orthorhombic IrS2 (Pnma, orthorhombic), P_{S}, direct coordinates 0.26 0.25 0.68, Wyckoff symbol 4c; r2SCAN with HSE06 band edges; transition level above valence band (0/-1) 0.05 eV; transition level below conduction band (0/-1) 1.08 eV